Formula; Symmetry; System; Functional; Remark; Result
WNb2; P-3m1; +1% biaxial strain in the (0001) plane; DFT-r2SCAN; -; volume 17.2 Å³ per atom
FeSn2; Fmmm; -2% uniaxial strain along [001]; DFT-PBEsol; -; "lattice constant a 5.274 Å; lattice constant b 9.126 Å; lattice constant c 8.932 Å; density 9.062 g/cm³; mean distance to the nearest neighbour 2.699 Å; shortest distance from Fe to its first shell of neighbours 2.637 Å"
MnBi2S4; -; 2D sheet, biaxial in-plane strain ε = -0.5%; DFT-PBEsol; -; net moment 0.71 μB per atom
Y2LuScO6; P3m1; +0.75% biaxial strain parallel to (0001); SevenNet-0 (machine-learned potential); -; "energy relative to the unstrained cell 1.244 meV/atom; mean in-plane stress, positive in tension 2.002 GPa"
In2Ga3AlP6; P3m1; -; PBE+D3(BJ); -; energy of formation -0.32 eV per atom
Al3P2As; P3m1; cell parameters taken from Ga3P2As; GFN1-xTB (tight binding); -; bulk modulus 49 GPa
Mg6CoNi2; P2; +1% biaxial strain parallel to (001); EAM (force field); doubtful: it relaxed to a cell whose proportions differ from the given one's by over 8%; "energy relative to the unstrained cell 0.952 meV/atom; mean in-plane stress, positive in tension 0.778 GPa"
ZnSe2; Pa-3; on the lattice of CdSe2; DFT-PBEsol; -; calculated smallest direct gap 0.574 eV
BaAg2SnS4; I222; sheared by +4.5% between the [100] and [010] axes; DFT-PBE; -; "hole mass (harmonic mean over directions) 0.466 m_e; energy relative to the unstrained cell 2.433 meV/atom; shear stress 0.659 GPa"
W5Mo2; Fmmm; +3.6% axial strain along [010] at fixed cross-section; EAM (force field); -; "energy relative to the unstrained cell 29.71 meV/atom; uniaxial stress, positive in tension 16.16 GPa"
In3GaAl2Sb6; Cm; +0.8% biaxial strain in the (100) plane; HSE06@PBE; -; calculated band gap 0.57 eV
Ge5Si9; Imm2; -; Tersoff (force field); -; volume 20.9 Å³ per atom